Computed values

We ran M11-L on Ta$_{\mathrm{Cu}}$ in θ-Al$_{2}$Cu [I4/mcm] (25% Ta substitution) and found that its density of electronic states g(E) within roughly 0.4 eV on either side of the Fermi level is 0.340 states/eV per atom.
When Sb$_{\mathrm{Ge}}$ in GeIr$_{2}$Mg$_{4}$Si [P-6m2] (1 of 4 replaced) is calculated with DFT (PBEsol), the density of electronic states g(E) within roughly 0.4 eV on either side of the Fermi level is 0.236 states/eV per atom.
When a neutral Sr interstitial in SrCaAg2 [Pmma] (32-atom cell) is calculated with SG4, the density of electronic states g(E) within roughly 0.4 eV on either side of the Fermi level is 0.593 states/eV per atom.
When neutral Sn$_{\mathrm{i}}$ in Ge$_{6}$SiSn [R3m] (32-atom simulation cell) is calculated with BEEF-vdW, the density of electronic states g(E) within roughly 0.4 eV on either side of the Fermi level is 0.151 states/eV per atom.
When Bi substituting for Sb in Sc2SbO2 [I4/mmm] (1 in 5) is calculated with DFT (LDA), the density of electronic states g(E) within roughly 0.4 eV on either side of the Fermi level is 0.132 states/eV per atom.
When Au$_{2}$In$_{3}$Sb [P-4m2] is calculated with SCAN+rVV10, the density of electronic states g(E) within roughly 0.4 eV on either side of the Fermi level is 0.322 states/eV per atom.
We ran rev-vdW-DF2 on neutral Li$_{\mathrm{i}}$ in F$_{6}$LiSrZn [P312] (27-atom simulation cell) and found that its density of electronic states g(E) within roughly 0.4 eV on either side of the Fermi level is 0.581 states/eV per atom.
When neutral V$_{\mathrm{Y}}$ (next to 2 C and 1 N) in C$_{3}$NY$_{8}$ [R-3m] (24-atom simulation cell) is calculated with r²SCAN+SOC, the density of electronic states g(E) within roughly 0.4 eV on either side of the Fermi level is 0.671 states/eV per atom.
We ran hybrid DFT (HSE06) on PdPtSb$_{2}$ [P-3m1] and found that its density of electronic states g(E) within roughly 0.4 eV on either side of the Fermi level is 0.393 states/eV per atom.
When neutral V$_{\mathrm{Ni}}$ (12-fold site) in Ni$_{12}$Zr [I4/mmm] (26-atom simulation cell) is calculated with r²SCAN+rVV10, the density of electronic states g(E) within roughly 0.4 eV on either side of the Fermi level is 1.185 states/eV per atom, the DOS spin polarization near E$_{F}$ is -63.33 %, the M$_{tot}$ per cell is 11.94 μ_B and the highest spin magnetic moment among all atomic sites is 0.677 μ_B.
We ran DFT (r2SCAN) on Ni$_{\mathrm{Cu}}$ in BCCuY [P4/nmm] (1 of 8 replaced) and found that its density of electronic states g(E) within roughly 0.4 eV on either side of the Fermi level is 0.285 states/eV per atom.
When neutral Ca$_{\mathrm{Bi}}$ in Bi$_{3}$Ca$_{5}$ [P6$_{3}$/mcm] (32-atom simulation cell) is calculated with TASK, the density of electronic states g(E) within roughly 0.4 eV on either side of the Fermi level is 0.262 states/eV per atom.